First-principles data

aqueous cleavage of the Si-B bond of SiF3-BH3⁻ (a cluster model of boron-doped silicon) by F⁻, extra explicit waters: 3, etchant: 1 M, mechanism: associative / DLPNO-CCSD(T)/CBS//B3LYP-D4 plus ωB97M-V/SMD solvation (remark: this method missed its lab check; continuum solvation is poor at so high a charge) / Gibbs energy of activation at 25 °C taken as the largest increase from the reactants or any preceding minimum 147.3 kJ/mol / decadic logarithm of the Eyring–Polanyi rate per bond in s⁻¹ at 25 °C with etchant at 1 mol dm⁻³ -13.0
aqueous cleavage of the Si-O bond of Si(OSi(OH)3)F2-OSi(OH)3 (a cluster model of SiO2) by acid hydrolysis with H3O⁺, extra explicit waters: 3, etchant: 1 M, mechanism: associative / ωB97M-V/C-PCM//B3LYP-D4 (remark: this method missed its lab check; probably too high, as the hydronium must stay beside the bond) / Gibbs energy of activation at 25 °C taken as the largest increase from the reactants or any preceding minimum 84.6 kJ/mol / decadic logarithm of the Eyring–Polanyi rate per bond in s⁻¹ at 25 °C with etchant at 1 mol dm⁻³ -2.0